We ran DFT-r2SCAN on Al2BNP2 (space group Cm, No. 8) and found that its hole mass (harmonic mean over directions) is 0.393 m_e. We ran DFT-PBEsol on Bi2In2S5O (space group P1, No. 1) and found that its hole mass (harmonic mean over directions) is 0.681 m_e, its shear modulus (Hill average) is 18.88 GPa, its Young's modulus (Hill average) is 51.28 GPa, its highest zone-centre vibration of the computed cell is 463.4 cm⁻¹, its energy of mixing from BiInO3 and BiInS3 in the R-3 structure is 34.00 meV/atom and its Poisson's ratio (Hill average) is 0.358. We ran DFT-PBEsol on Ca4ZnCuO6 (space group C2/m, No. 12) (remark: doubtful) and found that its hole mass (harmonic mean over directions) is 1.970 m_e. We ran DFT-PBEsol on RbAuSeSO8 (space group P1, No. 1) (remark: doubtful) and found that its hole mass (harmonic mean over directions) is 3.028 m_e. When Mg5OTe4 (space group I-4m2) is calculated with r2SCAN+D3(BJ) (remark: doubtful), the hole mass (harmonic mean over directions) is 0.654 m_e. When LiHBrI (space group Pm, No. 6) is calculated with DFT (LDA) (remark: doubtful), the hole mass (harmonic mean over directions) is 0.677 m_e. We ran AK13 on RbLi2Sb (space group Fm-3m, No. 225) and found that its hole mass (harmonic mean over directions) is 0.408 m_e. When Ag3WO3F3 (space group R3, No. 146) is calculated with DFT-r2SCAN, the hole mass (harmonic mean over directions) is 3.011 m_e, the shear modulus (Hill average) is 9.31 GPa, the Young's modulus (Hill average) is 26.52 GPa, the elastic constant C11 is 103.8 GPa and the elastic constant C12 is 81.15 GPa. When CsRbSe2 (space group Pmc2_1, No. 26) is calculated with DFT-PBEsol, the hole mass (harmonic mean over directions) is 0.763 m_e, the shear modulus (Hill average) is 8.19 GPa, the Young's modulus (Hill average) is 20.69 GPa, the Poisson's ratio (Hill average) is 0.262 and the longitudinal speed of sound in a polycrystal is 2.370 km/s. When Cs3KMoWO8 (space group P3m1, No. 156) is calculated with DFT-r2SCAN (remark: doubtful), the hole mass (harmonic mean over directions) is 5.035 m_e. We ran DFT-r2SCAN on CdMg2S2O (space group Cm, No. 8) and found that its hole mass (harmonic mean over directions) is 0.565 m_e, its highest zone-centre vibration of the computed cell is 484.1 cm⁻¹ and its energy of mixing from CdMg2O3 and CdMg2S3 in the P3m1 structure is 69.68 meV/atom. When YInS2 (space group R3m, No. 160) is calculated with LDA (VWN), the hole mass (harmonic mean over directions) is 0.326 m_e. We ran mBJ on Be2STe (space group I-42d, No. 122) and found that its hole mass (harmonic mean over directions) is 0.674 m_e. We ran GAM on CdB2SiO6 (space group R-3, No. 148) and found that its hole mass (harmonic mean over directions) is 1.868 m_e. We ran TASK on Zn3NF3 (space group Pm-3m, No. 221) and found that its hole mass (harmonic mean over directions) is 0.762 m_e. We ran r2SCAN+D3(BJ) on Ti2Rh2BiAs (space group P-4m2) and found that its hole mass (harmonic mean over directions) is 0.563 m_e. We ran DFT-r2SCAN on HgPb4S5 (space group R-3m, No. 166) and found that its hole mass (harmonic mean over directions) is 0.354 m_e. We ran DFT-PBEsol on K2Li2TiTe4 (space group C222, No. 21) and found that its hole mass (harmonic mean over directions) is 0.546 m_e, its shear modulus (Hill average) is 7.02 GPa, its Young's modulus (Hill average) is 18.20 GPa, its Poisson's ratio (Hill average) is 0.296 and its longitudinal speed of sound in a polycrystal is 2.529 km/s. When YAlO3 (space group P2_1/m, No. 11) is calculated with mTASK, the hole mass (harmonic mean over directions) is 2.086 m_e. We ran AM05 on BeZn4S5 (space group I-4m2, No. 119) and found that its hole mass (harmonic mean over directions) is 0.419 m_e. We ran DFT-PBEsol on Cs2SrCaI6 (space group Fm-3m, No. 225) (remark: doubtful) and found that its hole mass (harmonic mean over directions) is 1.056 m_e. We ran DFT-PBEsol on CdAl4As4Se (space group R3m) and found that its hole mass (harmonic mean over directions) is 0.255 m_e, its shear modulus (Hill average) is 33.24 GPa, its Young's modulus (Hill average) is 85.72 GPa, its elastic constant C11 is 117.9 GPa and its elastic constant C12 is 43.96 GPa. When TiIrZnAl (space group F-43m, No. 216) is calculated with DFT-r2SCAN, the hole mass (harmonic mean over directions) is 0.623 m_e. When Co3IrSb4TeSe3 (space group R3, No. 146) is calculated with DFT-r2SCAN, the hole mass (harmonic mean over directions) is 0.359 m_e, the highest zone-centre vibration of the computed cell is 272.2 cm⁻¹ and the energy of mixing from Ir4Sb4TeSe3 and Co4Sb4TeSe3 in the R3 structure is -1.149 meV/atom.